Computed values

YIn2Te2S2 (Cm, #8)
functional: DFT-r2SCAN
formation energy per atom: -1.00 eV/atom